DFT results

1. O-O dimer formed by self-trapped holes (peroxide, defect charge +2) in a-InGaZnO4 at a reduced mass density of 5.53 g/cm³, localized within a few Å of a VBM O site, initially with d(O–Zn) = 1.92, 1.93, 2.03 Å and d(O–In) = 2.13 Å: HISS (remark: a learned potential made the glass; not checked against measurements, and a related check on crystals missed; one site in one model) charge-state transition level (2+/0) under the CBM 2.30 eV, charge-state transition level (2+/0) referenced to the VBM 1.12 eV
2. MoOCl4/θ-TaN(0001), bare Ta termination, coverage 1.12 per nm², reacted: split into MoCl2 (on Ta), O (on Ta) and 2 × Cl (on Ta), 1 Mo-O and 2 Mo-Cl bonds opened: r2SCAN+rVV10 (remark: this method missed its lab check; the surface is metastable, as it has a lower form) reactive chemisorption energy, gas-phase reference (negative = exothermic) -11.37 eV